1. HfO$_2$ (amorphous, 6.7 surface F per nm²), N atom (bonded to 2 C and Si, and to Hf of the surface; one of 2 alike) of intact adsorbed SiMe2(NMe2)2, surface coverage 0.84 nm⁻²: HSE06 ΔSCF on r2SCAN+rVV10 geometries (remark: not checked against measurements; one small patch, and a learned potential made the glass; the surface is metastable, as it has a lower form) N 1s photoemission peak shift on the binding-energy scale, taking N coordinated to 2 C and one Si in vapor-phase SiMe2(NMe2)2 as zero 1.65 eV
2. clean AlN(10$\bar{1}$0) slab, N atom (in C10H24N3W; bonded to C and W, and to Al of the surface) of reacted W(NtBu)2(NMe2)2 (split into C10H24N3W (on Al and N) and C2H6N (on Al)), surface coverage 0.59 nm⁻²: r2SCAN ΔSCF on r2SCAN+rVV10 geometries (remark: not checked against measurements; other products may be lower) core-level N 1s binding-energy shift (relative to N bonded to C and W in gaseous W(NtBu)2(NMe2)2) 0.48 eV, initial-state part of the N 1s shift (relative to N bonded to C and W in gaseous W(NtBu)2(NMe2)2) 1.54 eV, final-state (screening) part of the N 1s shift (relative to N bonded to C and W in gaseous W(NtBu)2(NMe2)2) -1.06 eV
3. bare Cu(111), N atom (bonded to 2 C and Si) of intact adsorbed (di-sec-butylamino)silane, coverage 1.14 per nm²: PBEsol ΔSCF on r2SCAN+rVV10 geometries (remark: not checked against measurements) core-level N 1s binding-energy shift (relative to N bonded to 2 C and Si in gaseous SiH3(NsBu2), after adding the adsorbate-free surface's work function) -0.57 eV
4. SiO$_2$ (amorphous, 4.1 surface F per nm²), N atom (bonded to 2 C and Hf; one of 3 alike) of intact adsorbed Hf(NEtMe)4, surface coverage 0.69 nm⁻²: r2SCAN ΔSCF on r2SCAN+rVV10 geometries (remark: not checked against measurements; one small patch, and a learned potential made the glass; the surface is metastable, as it has a lower form) N 1s binding energy shift vs. N bound to 2 C and Hf in gaseous TEMAH 0.61 eV, nitrogen 1s chemical shift (initial-state part only) vs. N bonded to 2 C and Hf in gas-phase tetrakis(ethylmethylamino)hafnium 1.16 eV, ΔBE_final-state(N 1s) relative to N bonded to 2 C and Hf in TEMAHf(g) -0.55 eV